We ran r²SCAN on a Ga atom (neighbours O at 1.81, 1.92, 1.97 and 2.05 Å; H at 1.70 Å; nearest metal Ga at 3.01 Å; 1.7 Å from the defect) at an O vacancy holding one H (charge 0; as H on metal; the missing O was bonded to 3 Ga; nearest metals Ga at 1.9 Å, Ga at 2.2 Å, Ga at 2.3 Å, Ga at 3.0 Å and Ga at 3.5 Å) in amorphous Ga$_{2}$O$_{3}$ (remark: not checked against measurements; a learned potential made the glass; this method's Ga and In couplings were 30 to 70% too small in two measured radicals; the isotropic part lacks core polarization; this form is never the stable one in HSE06) and found that its ⁶⁹Ga isotropic HFC constant is 198 MHz, its ⁶⁹Ga principal hyperfine coupling (smallest in magnitude) is 189 MHz, its intermediate-magnitude principal value of the ⁶⁹Ga hyperfine tensor is 190 MHz and its largest-magnitude ⁶⁹Ga A-tensor principal component is 214 MHz.